DFT results

Mg2Zn2HfSnO8 [C2/m, no. 12]; SevenNet-l3i5 (machine-learned potential); bulk modulus: 136 GPa
ZrTiLiIn [P4mm]; PBEsol; bulk modulus: 85 GPa
Sr2TiGeO6 [Fm-3m]; rigid-ion Morse (force field); bulk modulus: 184 GPa
ZnHg4Se4Te [I-4m2, no. 119]; Stillinger-Weber (force field); bulk modulus: 51 GPa